Simulation summary

Task: estimate the DD-r2SCANH result for KP3O8 in No. 12.
Answer: theoretical smallest direct gap 9.575 eV and median optical transition energy E_med 18.52 eV

Q: What does hybrid DFT (HSE06) give for LiNbRhTl in No. 216?
A: The theoretical smallest direct gap is 1.429 eV, the G_VRH is 60.07 GPa, the Hill-averaged Young's modulus is 159.4 GPa, the C11 is 206.8 GPa, the C12 is 126.7 GPa and the C44 is 78.77 GPa.

Q: What does optB88-vdW give for C8H6N2O2Se4 in No. 2?
A: The theoretical smallest direct gap is 0.699 eV.

Q: What does TPSSh give for Pb6CdSnSe8 in No. 10?
A: The theoretical smallest direct gap is 0.510 eV.